First-principles data

formula & space group & theory & formation energy from the elements [eV per atom] \\
\hline
Y2Ga3Al3 & R-3m & r2SCAN & -0.49 \\
orthorhombic La$_{3}$Sc$_{2}$Ag$_{3}$ & Immm & r2SCAN & -0.16 \\
monoclinic K$_{2}$CdPH & P2$_{1}$/m & r2SCAN & -0.41 \\
orthorhombic MoNi$_{2}$Pt & Pnma & r2SCAN & -0.19 \\
LaRhPtSn2 & P4/nmm & r2SCAN & -0.92 \\
triclinic Li$_{5}$Ti$_{2}$V$_{5}$O$_{12}$ & P1 & r²SCAN+U & -2.58 \\
monoclinic Ba$_{2}$Mg$_{3}$Ag$_{2}$ & C2/m & r2SCAN & -0.18 \\
monoclinic Co$_{3}$Sn(PO$_{4}$)$_{4}$ & Pm & r²SCAN+U & -2.03 \\
tetragonal BaEuAg$_{2}$Te$_{2}$F$_{2}$ & P4mm & r2SCAN & -2.13 \\
C6H8N2S4 & P21/c & r²SCAN+rVV10 & 0.03 \\
C14H10N8S2 & P-1 & r²SCAN+rVV10 & 0.16 \\
hexagonal Sr$_{2}$Ag$_{9}$Zn$_{6}$ & P6/mmm & r2SCAN & -0.08 \\
hexagonal Ta$_{2}$Co$_{3}$Ge & P6$_{3}$/mmc & r2SCAN & -0.23 \\
monoclinic AuV$_{3}$O$_{9}$ & C2/c & r2SCAN & -1.98 \\
Ti3Pd2Al3 & Immm & r2SCAN & -0.60 \\
monoclinic Sr$_{3}$Mg$_{2}$Bi$_{4}$ & C2/m & r²SCAN+rVV10 & -0.85 \\
triclinic Ba$_{6}$Cu$_{11}$F$_{34}$ & P$\bar{1}$ & r²SCAN+U & -2.73 \\
hexagonal YHBrCl & P$\bar{6}$m2 & r²SCAN+rVV10 & -1.93 \\
monoclinic CuPdCl$_{6}$ & C2/m & r²SCAN+U+rVV10 & -0.56 \\
rhombohedral Pt$_{2}$AuB & R$\bar{3}$m & r2SCAN & -0.15 \\
trigonal AgUNbO$_{6}$ & P$\bar{3}$1c & r2SCAN & -2.55 \\
monoclinic CoFe$_{2}$Br$_{8}$ & C2/m & r²SCAN+U+rVV10 & -0.61 \\
monoclinic Mn$_{3}$Fe(PO$_{4}$)$_{4}$ & Cm & r²SCAN+U & -2.29 \\
Ca3PdZn & P21/m & r2SCAN & -0.40 \\